Within r2SCAN+rVV10, cerium-doped Hf0.5Zr0.5O2 in the polar Pca2_1 phase, Ce on 6.25% of cation sites (film orientation (111), biaxial strain +1%, one Hf15Zr15Ce2O64 SQS, switching path: uniform, via tetragonal) (remark: not checked against measurements) is found to have a polarization switching barrier of 46.2 meV per formula unit, an energy of the switched state relative to the initial state, with the dopant sites unchanged of -0.4 meV per formula unit, a spontaneous polarisation along c, taken as half the switched charge of 48.9 μC/cm2 and a spontaneous polarization in the film thickness direction of 28.2 μC/cm2.

polar orthorhombic (Pca21) ZrO2 with Al on 12.5% of the cation sites and compensating vacancies on 3.12% of the O sites, with the dopants filling adjacent cation planes in turn, normal to the polar phase's b axis (0 GPa, relaxed Zr28Al4O62 supercell, single domain, 1-axis on the long axis, 3-axis on the polarization vector as defined from cubic fluorite) was studied in r2SCAN+rVV10 (remark: the polar phase is strongly distorted), where its clamped-ion e33 equals 0.41 C/m2, its internal-strain contribution to the piezoelectric constant e33 equals -1.13 C/m2 and its elastic stiffness coefficient C33, clamped-ion contribution equals 447 GPa.

the gas-phase dissociative ionization e⁻ + SiCl4(NHMe2) → SiCl4⁺ + HNMe2 + 2 e⁻ was studied in r2SCAN-D4//ωB97X-D3(BJ) (remark: not checked against measurements), where its 0 K thermochemical limit for the reaction equals 11.28 eV.

loss of the cyclic CCHCHCHCH ligand from adsorbed Ru(cyclo-CCHCHCHCH) to the Ru(10-11) surface, leaving Ru* was studied in optB88-vdW//rev-vdW-DF2 (remark: the same calculation in rev-vdW-DF2 missed its lab check), where its activation energy from the adsorbed reactant equals 0.66 eV.